At the r²SCAN molecular dynamics level, one impact of a neutral 50 eV Ar atom on pristine molybdenum (110) surface (incident along the normal, on a line that passes 0.87 Å from Mo at the top and 0.84 Å from Mo 2.1 Å below the top, slab at 0 K, depths below the host's highest atom, negative above it) (remark: one trajectory, not a mean) shows a kinetic energy of the slab (at 143.1 fs) of 8.80 eV and a kinetic energy of the slab (at 437.1 fs) of 5.94 eV. At the r²SCAN molecular dynamics level, one impact of a neutral 25 eV C atom on clean Si(100)-p(2×2) with buckled dimers (incident along the normal, on a line that passes 1.79 Å from Si at the top and 0.84 Å from Si 1.4 Å below the top, slab at 0 K, depths below the host's highest atom, negative above it) (remark: one trajectory, not a mean) shows a kinetic energy of the slab (at 18.4 fs) of 2.06 eV, a kinetic energy of the slab (at 19 fs) of 3.49 eV, a kinetic energy of the slab (at 39.3 fs) of 11.10 eV, a kinetic energy of the slab (at 71.4 fs) of 12.93 eV, a kinetic energy of the slab (at 163.8 fs) of 7.47 eV and a kinetic energy of the slab (at 286.3 fs) of 7.77 eV. At the r²SCAN molecular dynamics level, one impact of a neutral 50 eV Ar atom on bare TiN(100) (incident along the normal, aimed at a point 0.1 Å from the middle of the widest gap between the top atoms, on a line that passes 1.40 Å from N at the top and 1.58 Å from N at the top, slab at 0 K, depths below the host's highest atom, negative above it) (remark: one trajectory, not a mean) shows a kinetic energy of the slab (at 0.8 fs) of 0.00 eV, a kinetic energy of the slab (at 5 fs) of 0.00 eV, a kinetic energy of the slab (at 9.2 fs) of 0.00 eV, a kinetic energy of the slab (at 13.4 fs) of 0.02 eV, a kinetic energy of the slab (at 17.8 fs) of 0.51 eV and a kinetic energy of the slab (at 22.8 fs) of 4.01 eV. According to r²SCAN molecular dynamics, one impact of a neutral 25 eV He atom on fluorinated monoclinic HfO2(-111), with 18.3 F per nm² (incident along the normal, on a line that passes 1.14 Å from F 1.0 Å above the top and 1.30 Å from Hf 0.5 Å below the top, slab at 0 K, depths below the host's highest atom, negative above it) (remark: the total energy wasn't well conserved; one trajectory, not a mean) has a kinetic energy of the slab (at 0.4 fs) of 0.00 eV, a kinetic energy of the slab (at 2.2 fs) of 0.00 eV, a kinetic energy of the slab (at 4.1 fs) of 0.00 eV, a kinetic energy of the slab (at 6.1 fs) of 0.07 eV, a kinetic energy of the slab (at 8.1 fs) of 0.54 eV and a kinetic energy of the slab (at 10.2 fs) of 0.87 eV. At the r²SCAN molecular dynamics level, one impact of a neutral 5 eV Cl atom on β-Si3N4(0001), bare and reconstructed (incident along the normal, aimed at a point 0.1 Å from the highest Si atom, on a line that passes 0.10 Å from Si 0.6 Å below the top and 1.66 Å from N at the top, slab at 0 K, depths below the host's highest atom, negative above it) (remark: one trajectory, not a mean) shows a kinetic energy of the slab (at 1.3 fs) of 0.00 eV, a kinetic energy of the slab (at 13 fs) of 0.02 eV, a kinetic energy of the slab (at 24.4 fs) of 0.10 eV, a kinetic energy of the slab (at 36 fs) of 0.39 eV, a kinetic energy of the slab (at 40.4 fs) of 1.16 eV and a kinetic energy of the slab (at 76.9 fs) of 2.49 eV.